DFT results

compound, space group, system, functional, remark, d(vacancy–O) for the closest O [Å], distance of the 2nd closest O atom from the vacancy site [Å], vacancy–O distance (3rd to 4th nearest O atoms) [Å], distance from the vacancy site to the 5th closest O atom [Å]
GaInZnO4, R3m, "Zn vacancy, ordered cell, defect charge -2", PBEsol, its small supercell probably lowers the symmetry; a lower structure may have been missed; this charge state may not be the stable one, 2.04, 2.17, 2.20, 2.60